trigonal ordered In0.875Ga0.125Se (space group P3m1), neutral Ga interstitial (Ga_i), 48-atom cell, from the pure elements by r2SCAN+rVV10 (remark: doubtful: it includes the strain energy of another functional's geometry) => E_form 1.64 eV
trigonal HfZrCSb (space group P-3m1), neutral Hf vacancy (V_Hf), 32-atom cell, from the pure elements by PET-OMAD-S (machine-learned potential) => E_form 3.96 eV
BaTiO3 (space group C2/m), neutral H interstitial, 30-atom cell, from the pure elements by HSE (remark: doubtful: the cell isn't fully relaxed) => E_form 0.59 eV
monoclinic Ca2RhGeSn (space group C2/m), neutral Ca vacancy (V_Ca) (6-fold site), 30-atom cell, from the pure elements by HSE (remark: doubtful: it includes the strain energy of another functional's geometry) => E_form 2.53 eV
cubic TiPdCuIn (space group F-43m), neutral In-on-Cu antisite defect (In_Cu), 32-atom cell, from the pure elements by PET-OMAD-S (machine-learned potential) => E_form 0.88 eV
rhombohedral NbWS4 (space group R3m), neutral S vacancy (V_S) (site 7 of 8), 36-atom cell, from the pure elements by rVV10 => E_form 3.54 eV
rhombohedral Sr4N2HBr (space group R-3m), neutral H vacancy (V_H), 32-atom cell, from the pure elements by HSE (remark: doubtful: it includes the strain energy of another functional's geometry) => E_form 1.11 eV
MgCd2S2Te (space group P3m1), neutral Cd vacancy (next to 4 S), 24-atom cell, from the pure elements by SevenNet-l3i5 (machine-learned potential) => E_form 2.37 eV
rhombohedral CaSiF6 (space group R-3), neutral Ca vacancy (V_Ca), 32-atom cell, from the pure elements by r²SCAN => E_form 15.63 eV
rhombohedral Ti2WNb2C5 (space group R3m), neutral Ti vacancy (V_Ti) (site 2 of 2), 40-atom cell, from the pure elements by GGA-PBEsol => E_form 7.14 eV
monoclinic ScIn2Al2N5 (space group Cm), neutral In-on-Al antisite defect (In_Al) (site 2 of 2), 30-atom cell, from the pure elements by MACE-MPA-0 (machine-learned potential) => E_form 2.96 eV
tetragonal YSc2Zn (space group P4mm), neutral Zn-on-Sc antisite defect (Zn_Sc) (13-fold site), 32-atom cell, from the pure elements by PET-OMat-S (machine-learned potential) => E_form -0.14 eV
Co3AuSb12 (space group R-3), neutral Sb vacancy (next to 2 Co), 32-atom cell, from the pure elements by GGA-PBEsol => E_form 2.10 eV
orthorhombic ordered Si0.5Ge0.25Sn0.25 (space group Imm2), neutral Ge vacancy (V_Ge), 32-atom cell, from the pure elements by LDA (remark: doubtful: it includes the strain energy of another functional's geometry) => E_form 3.04 eV
Mg2SeTe (space group R3m), neutral Te vacancy, 52-atom cell, from the pure elements by HSE => E_form 3.44 eV
rhombohedral Y2MnSnO6 (space group R3), neutral interstitial H (H_i), 40-atom cell, from the pure elements by r²SCAN => E_form 1.87 eV